Calculated properties

- an isolated pair of neutral Na and Mn atoms, lowest electronic state found, classical scattering by the repulsive part of the potential, by centre-of-mass energy: scalar-relativistic ωB97M-V (remark: not checked against measurements) transport cross section at 100 eV 2.81 Å², transport cross section at 300 eV 1.52 Å², transport cross section at 1000 eV 0.698 Å², transport cross section at 3000 eV 0.319 Å²
- adsorbate-free Mo(110), C atom (in C12H11Mo; bonded to 2 C, and to 3 Mo of the surface) of reacted Mo(C6H6)2 (split into C12H11Mo (on Mo) and H (on Mo)), at a coverage of 0.89/nm²: r2SCAN ΔSCF on r2SCAN+rVV10 geometries (remark: its lab check passed, but had no case like this; other products may be lower) C 1s BE (vs. EF, one-point calibration to experiment) 283.53 eV
- adlayer of dmpd on Ru(10-15), 1.35 nm² cell, dmpd: 2,4-dimethylpentadienyl: rev-vdW-DF2 eΦ at an adsorbate coverage of 0.7 per nm² 4.31 eV, average Bader charge per adsorbate at a coverage of 0.7 nm⁻² -0.47 e, eΦ at an adsorbate coverage of 1.5 per nm² 3.87 eV, average Bader charge per adsorbate at a coverage of 1.5 nm⁻² -0.53 e, eΦ at an adsorbate coverage of 2.2 per nm² 3.60 eV, average Bader charge per adsorbate at a coverage of 2.2 nm⁻² -0.53 e
- antipolar orthorhombic (Pbca) HfO2 with Mg on 3.12% of the cation sites and compensating vacancies on 1.56% of the O sites, clamped to the polar phase's (111) plane at -3% biaxial strain, in its own lowest orientation, one quasi-random Hf31MgO63 cell: r2SCAN meta-GGA (remark: not checked against measurements) shortest pseudocubic lattice parameter 4.959 angstrom, middle pseudocubic lattice parameter 5.024 angstrom, pseudocubic long-axis length 5.170 angstrom
- H-covered 4H-SiC(000-1), neutral N atom on C's site, 0.98 nm² cell: r2SCAN+rVV10 mean N–host bond length d_avg at a site in the third atomic layer 1.91 angstrom, mean length of the N atom's bonds to the host (in the fifth atomic layer) 1.92 Å, mean length of the N atom's bonds to the host (in the top atomic layer, without that site's H) 1.78 Å
- SiF₃–CH₃ + HF₂⁻(aq) (Si–C cleavage, low-k SiCOH cluster model), 6 extra explicit H2O, [etchant] = 1 M, associative pathway: ωB97M-V/SMD//B3LYP-D4 (remark: this method missed its lab check) in vacuo electronic energy contribution to the free energy of activation at 25 °C 139.8 kJ/mol, continuum solvation component of the Gibbs free energy barrier at 25 °C -78.0 kJ/mol, ΔZPVE term in ΔG‡ (25 °C) -1.9 kJ/mol, thermal enthalpy term ΔH‡_therm of the Gibbs energy of activation at 25 °C 1.2 kJ/mol, entropic contribution (−TΔS‡) to the Gibbs free energy of activation at 25 °C 51.4 kJ/mol
- gas-phase oxidative addition of HCl to RhCl(CO) to form RhHCl₂(CO): ωB97X-D3(BJ) transition-state entropy relative to the separated reactants at 298 K and 1 bar for the triplet pathway -108.2 J/(mol K), ZPE(TS) − ZPE(separated reactants) for the triplet channel -1.5 kJ/mol
- an isolated pair of neutral Al and Co atoms, lowest electronic state found, head-on collision, by centre-of-mass energy: scalar-relativistic ωB97M-V (remark: not checked against measurements) closest-approach distance at 1 eV 1.728 angstrom, closest-approach distance at 3 eV 1.582 angstrom, closest-approach distance at 10 eV 1.362 angstrom, closest-approach distance at 30 eV 1.121 angstrom, closest-approach distance at 100 eV 0.877 angstrom, closest-approach distance at 300 eV 0.660 angstrom
- Cu(111) under a methylated silica monolayer that faces it with 2 methyl groups and 2 hydroxyl groups per Si8O12 cell, low-k model surface: RPA (remark: not checked against measurements; an idealized interface; sensitive to the k-points) adhesion work 0.109 J/m²
- gaseous IrCl2⁺, quintet, cation of: iridium dichloride: ωB97X-D3(BJ) Hirshfeld charge of the iridium atom 0.79 e, Hirshfeld charge on each Cl atom 0.10 e, unpaired spin population on iridium from Hirshfeld analysis 3.00, Hirshfeld ρs per Cl atom 0.50
- organosilicate glass (SiCOH) with CH3/Si = 1/3 (Si₃₀C₁₀O₅₅H₃₀ model), reaction Si-CH3 + H2O → Si-OH + CH4 of one molecule with one Si-CH3 bond, single site chosen for a low-energy transition state: bond length 1.83 Å, Si under attack with 3 O and 1 C neighbors, departing C with 3 H and 1 Si neighbors and angles to the bond of 109°, 111° and 113°: rev-vdW-DF2 on r2SCAN+rVV10 geometries (remark: barely checked against measurements; the glass is a bond-switching model; probably about 0.2 eV too low, to judge by coupled cluster on molecules) transition-state energy relative to the gas-phase molecule and pristine glass 1.38 eV, energy barrier relative to the most stable pre-reaction complex at the bond 1.66 eV
- amorphous HfO₂ with 6.7 OH per 100 Å² of surface, reaction C2H5O* + H* → EtOH at a full inhibitor layer of ethanol (bound by EtOH + OH* → C2H5O* + H2O; 5.9 per nm²), supercell area of 1.19 nm²: transition-state theory on rev-vdW-DF2//r2SCAN+rVV10 (remark: r2SCAN+rVV10 missed its lab check on layers' densities and losses; one patch of a glass that a learned potential made; the loss may only thin the layer) log10 of the net rate per site in s⁻¹ at 150 °C, ignoring competing reactions 8.4, log10 of the net rate per site in s⁻¹ at 250 °C, ignoring competing reactions 9.7, log10 of the net rate per site in s⁻¹ at 350 °C, ignoring competing reactions 10.4, log10 of the net rate per site in s⁻¹ at 450 °C, ignoring competing reactions 10.9
- pre-reaction complex of the gas-phase protolysis AlH(CH₃)₂ + CH₃OH → Al(CH₃O)(CH₃)₂ + H₂, total electron spin 0: ωB97X-D3(BJ) entropy relative to the separated reactants at 298 K and 1 bar -157.5 J/(mol K), sum of Hirshfeld charges on the atoms of the first reactant -0.30 e
- CH3C(CH2)CH2 adsorbed on N-terminated ε-TaN(10-11): rev-vdW-DF2 net QTAIM charge on the adsorbate -1.06 e, adsorption-induced work function change at a coverage of one adsorbate per 1.12 nm² -0.28 eV, highest-frequency harmonic mode of the adsorbate 3031 cm^-1
- amorphous InGaZnO4, O atom (neighbours In at 2.11 Å (which has 5 O), In at 2.12 Å (5 O), In at 2.13 Å (5 O); 2.81 Å from the defect) at an O vacancy (charge 0; the missing O was bonded to 1 In, 1 Ga and 1 Zn; nearest metals Ga at 1.7 Å, Zn at 1.8 Å, In at 2.4 Å, Zn at 3.2 Å and In at 3.4 Å): HSE06 ΔSCF on r2SCAN geometries (remark: not checked against measurements; a learned potential made the glass) O 1s core-level shift (CLS) from the mean O binding energy in the pristine film -0.15 eV
- TaSi2 (P6222), Ni on Si's site: r2SCAN + defect scattering theory (remark: not checked against measurements) isotropic average of the dilute-limit defect resistivity per at.% 48.8 μΩ cm per at.%, dilute-limit defect resistivity per at.% for current along a 55.3 μΩ cm per at.%, c-axis residual resistivity per atomic percent in the dilute limit 35.7 μΩ cm per at.%
- hafnon (HfSiO₄), N(O), charge 0, spin 1/2, about Cs symmetry, nucleus: Si with 3 O at 1.62 Å and 1 N at 1.71 Å, 1.71 Å from the atom with the most spin: DD-PBE0 on HSE06 geometries (remark: the isotropic part lacks core polarization) isotropic part of the ²⁹Si hyperfine tensor 34.6 MHz, A_dip(²⁹Si) (A∥ = A_iso + 2A_dip) 1.06 MHz
- amorphous In-Zn oxide (In:Zn = 2:1), In atom (with a share of the trapped electrons; neighbours O at 2.14, 2.23, 2.23, 2.26 and 2.48 Å; nearest metal Zn at 3.07 Å; 3.73 Å from the defect) at interstitial H (charge -1; as a hydroxyl; nearest metals Zn at 2.6 Å, In at 2.7 Å, In at 2.8 Å, Zn at 2.9 Å and In at 3.1 Å): r2SCAN meta-GGA (remark: such values missed their lab check, which had only other elements; a learned potential made the glass; it may ionize in a larger cell; metals trap two of the electrons, and in HSE06 such forms are almost never as stable as charge +1) indium-115 quadrupolar coupling C_Q -81 MHz, asymmetry parameter η of the electric field gradient tensor 0.56
- the reaction cyclo[CCCH2CH2CCHCH2CH2]* → cyclo[CCCH2CH2CCCH2CH2]* + H* on Ir(211): rev-vdW-DF2 (remark: this method missed its lab check; a much lower path may exist) activation energy from the adsorbed reactant 1.40 eV
- amorphous SiO2 with 4.1 OH per nm², reaction O-H* + AlMe2(OiPr) → O-AlMe2* + iPrOH (AlMe2(OiPr) = isopropoxodimethylaluminium) at a full inhibitor layer of (dimethylamino)trimethylsilane (bound by SiMe3(NMe2) + H* → SiC3H9* + C2H7N; 2.8 per nm²), 1.45 nm² cell, gas at 10 Pa: transition-state theory on HSE06-D3(BJ)//r2SCAN+rVV10 (remark: not checked against measurements; one patch of a glass that a learned potential made; the slab has a lower form; with estimated vibrations) kB T² d ln k/dT for the reaction from the adsorbed state at 250 °C 0.83 eV, log10 of the surface reaction rate constant relative to the adsorbed state, k in s⁻¹, T = 250 °C 1.1, lg(k_rev/s⁻¹), T = 250 °C 5.0, log10 of the fraction of impinging molecules that react at 250 °C -10.8
- Ca single atom on pristine 1H-phase NbS₂ monolayer, free-standing, as adsorbed: rev-vdW-DF2 (remark: the same calculation in r2SCAN+rVV10 missed its lab check) distance from the sheet's mid-plane 3.18 angstrom
- unsupported (010) nanosheet comprising 6 cationic layers of m-ZrO₂ (P21/c), 1 H₂O adsorbed on each surface per 27 Å² cell: r2SCAN on r2SCAN+rVV10 geometries (remark: not checked against measurements) energy measured from the monoclinic (P21/c) bulk and a reservoir of free H₂O at 0 K 173.4 meV per cation
- an isolated pair of neutral Sc and Rh atoms, lowest electronic state found, head-on collision, by centre-of-mass energy: scalar-relativistic MP2 (remark: not checked against measurements) closest-approach distance at 100 eV 1.003 angstrom, closest-approach distance at 300 eV 0.799 angstrom, closest-approach distance at 1000 eV 0.587 angstrom, closest-approach distance at 3000 eV 0.4026 angstrom
- wurtzite ZnO alloyed with Mg at 66.7% of the cation sites, (0001) film biaxially strained by -3%, one Mg₃₂Zn₁₆O₄₈ SQS, P reversal in 48 f.u., lowest path found, path unconstrained: HSE06 on r2SCAN+rVV10 geometries calculated Eg (at the transition state) 4.04 eV
- Cl_O defect in a-In-Ga-Zn-O with a cation ratio of In:Ga:Zn = 2:1:2, original O-site coordination: 1 Zn + 2 In at 1.98, 2.08 and 2.09 Å, respectively: HSE06 (relaxed in HSE06) (remark: a learned potential made the glass; not checked against measurements; one site in one model) reaction energy for filling the oxygen vacancy with ½Cl₂ (charge state 0 → +1, Fermi level at the CBM, negative if favorable) -1.83 eV, reaction energy for filling the oxygen vacancy with ½Cl₂ (charge state +2 → +1, Fermi level at the CBM, negative if favorable) -1.74 eV
- Si2N2O (Cmc21), Sn on Si's site, in its lowest form at each charge: r2SCAN meta-GGA (remark: a doubtful state; not checked against measurements) (0/2-) thermodynamic transition level above the valence band edge 4.07 eV, ∂(ε(0/-2) − E_VBM)/∂P 27 meV/GPa, pressure coefficient of the (0/-2) transition level relative to the conduction band, as depth below the CBM 40 meV/GPa
- amorphous indium gallium zinc oxide with an atomic ratio of In:Ga:Zn = 2:1:1, In atom (bonded to 6 O; 2.66 Å from the defect) at interstitial H (charge +1; as a hydroxyl; nearest metals Ga at 2.5 Å, In at 2.7 Å, In at 3.0 Å, In at 3.3 Å and Zn at 3.5 Å): r2SCAN meta-GGA (remark: not checked against measurements; a learned potential made the glass; without the cell's charged background, about 0.2 eV higher per unit of positive charge; with the core hole its sign may differ) initial-state In 1s core-level shift (CLS) from the mean In binding energy in the defect-free film 0.01 eV, ΔEB(In 1s, initial state) with respect to the same site in the defect-free cell 0.22 eV
- first intermediate in the aqueous cleavage of the Si-H bond of SiF3-H by F⁻, 3 further explicit waters, etchant at 1 mol/L, associative path; at this point: adduct: ωB97M-V/SMD//B3LYP-D4 Wiberg bond order between the central Si and the leaving H 0.83, central Si atomic charge (IAO) 1.80 e, IAO partial charge of the leaving hydrogen atom -0.24 e
- Si(110) with adsorbed H covering the rest of the surface, band of the Si-H stretch of SiH bonded to three Si (2 modes per cell) at the reacting site after the step Cl* + H* → HCl(g) (at two bonded surface atoms (Ge-Cl and Ge-H)), simulation cell of 1.3 nm²: rev-vdW-DF2 (remark: the product may have lower forms) mean length of the bonds involved in the stretch 1.509 angstrom
- amorphous Si₃N₄, surface groups: 4.3 NH₂/nm² + 4.3 NH/nm², reaction N-H* + MoO2(acac)2 → N-MoO2(acac)* + Hacac (MoO2(acac)2 = bis(acetylacetonato)dioxomolybdenum), supercell area 2.33 nm², p_gas = 10 Pa: transition-state theory on optB88-vdW//r2SCAN+rVV10 (remark: r2SCAN+rVV10 missed its lab check on sticking probabilities; a lower path may exist; its edge-sharing tetrahedra may be unusually reactive; one patch of a glass that a learned potential made; the slab has a lower form) log10 of the net rate per site in s⁻¹ at 150 °C, ignoring competing reactions 4.0, log10 of the net rate per site in s⁻¹ at 250 °C, ignoring competing reactions 3.3, log10 of the net rate per site in s⁻¹ at 350 °C, ignoring competing reactions 2.4, log10 of the net rate per site in s⁻¹ at 450 °C, ignoring competing reactions 1.7
- SiMe3(NMe2) adsorbed on bare TiN(111), ending in Ti, not dissociated, surface concentration 1.08E14 cm-2: r2SCAN+rVV10 (remark: the slab's magnetism is unchecked; the slab's magnetism is probably much exaggerated; at best metastable, as a reacted form is lower in r2SCAN+rVV10) net atoms-in-molecules (Bader) charge on the adsorbate -0.46 e, Φ(with adsorbate) − Φ(without adsorbate) -1.62 eV, adsorbate spin magnetic moment from Hirshfeld partitioning (absolute value) 0.64 Bohr magnetons
- aqueous conversion of [Ni(OH)2(H2O)4]⁺ (octahedral, doublet) to [Ni(OH)2(H2O)3]⁺ (square pyramidal, doublet), water in the balanced reaction taken as liquid: LC-ωPBE-D3(BJ)/SMD//B3LYP-D4 with no outer waters (remark: not checked against measurements) ΔG⦵ at 25 °C 8.9 kJ/mol